First-principles data

[HISS+SOC] Ca2Pt2GaSn3 (Cm): D(E) averaged from about 0.2 eV below to about 0.2 eV above E_F = 0.254 states/eV per atom
[LAK] orthorhombic Au₂BiK₄P (Amm2, #38) (remark: doubtful): direction-averaged hole mass m_h (harmonic mean) = 1.289 m0